Computed values

tetragonal Fr4OCl2 (space group I4/mmm) was studied in DFT (PBEsol) (remark: without LO-TO splitting), where its highest phonon wavenumber at q = 0 (without LO–TO splitting) equals 185 cm⁻¹.
triclinic BaVSn2F8 (space group P-1) was studied in DFT (PBEsol) (remark: without LO-TO splitting), where its highest phonon wavenumber at q = 0 (without LO–TO splitting) equals 443 cm⁻¹.
Within DFT (PBEsol), tetragonal SrPdAgAs2 (space group P4/nmm) (remark: without LO-TO splitting) is found to have a highest phonon wavenumber at q = 0 (without LO–TO splitting) of 219 cm⁻¹.
Within EAM (force field), orthorhombic Ag2Cu7 (space group Immm) (remark: without LO-TO splitting) is found to have a highest phonon wavenumber at q = 0 (without LO–TO splitting) of 259 cm⁻¹.